{"compound": "BeH₅K₃", "space_group": "I4/mcm, #140", "system": "missing hydrogen atom", "method": "r2SCAN+rVV10, against HSE06's band edges", "depth of the donor charge transition level from the CBM [eV]": 2.11, "acceptor charge transition level referenced to the VBM [eV]": 4.74, "depth of the deepest CTL from the closest band edge [eV]": 2.11}